First-principles data

With r2SCAN meta-GGA, we obtain for B2BeNa2O5 in C2/c (600 K) a heat-carrier mean free path (median) of 2.1 nm, a median group velocity of heat-carrying phonons of 3.0 km s⁻¹ and a median phonon scattering time for heat-carrying modes of 0.70 ps.

Calculations on hexagonal NiSe in P63/mmc (at 300 K) with r2SCAN meta-GGA yield a heat-carrier mean free path (median) of 9.1 nm, a median group velocity of heat-carrying phonons of 2.2 km s⁻¹ and a median phonon scattering time for heat-carrying modes of 4.0 ps.

Calculations on CrVO3 (chromium vanadium oxide) in R-3 (600 K) with r²SCAN+U yield a heat-carrier mean free path (median) of 24 nm, a median group velocity of heat-carrying phonons of 4.3 km s⁻¹ and a median phonon scattering time for heat-carrying modes of 4.9 ps.

Calculations on RbMnF4 (rubidium manganese fluoride) in P2_1/c (300 K) with r²SCAN+U yield a heat-carrier mean free path (median) of 2.3 nm, a median group velocity of heat-carrying phonons of 1.9 km s⁻¹ and a median phonon scattering time for heat-carrying modes of 1.5 ps.